formula	symmetry	system	functional	result
Nb2W3Mo4	P-3m1	-	r2SCAN	cell length a 4.492 angstrom; lattice parameter c 8.329 angstrom; mass per unit volume 12.79 g/cm^3; nearest-neighbor distance averaged over all atoms 2.735 angstrom; minimum atomic pair distance r_min 2.712 angstrom
orthorhombic strontium zirconate	Pnma	tantalum atom occupying a zirconium lattice site (TaZr), 1 in 8	r2SCAN	cell length a 5.814 angstrom; length of lattice vector b 8.205 angstrom; lattice parameter c 5.780 angstrom; mean dopant–neighbour distance over the 6 closest atoms 2.018 angstrom; relative change in volume per atom -0.726 %
Zr2N2Te	P63/mmc	As substituting for Te, 1 in 6	r2SCAN	cell length a 3.682 angstrom; lattice parameter c 14.06 angstrom; mean dopant–neighbour distance over the 18 closest atoms 3.349 angstrom; relative change in volume per atom -1.415 %
Cu3Au-type Pt3Sn	-	titanium atom occupying a tin lattice site (TiSn), 1 in 8	r2SCAN	cell length a 4.013 angstrom; mean dopant–neighbour distance over the 12 closest atoms 2.775 angstrom; relative change in volume per atom -0.914 %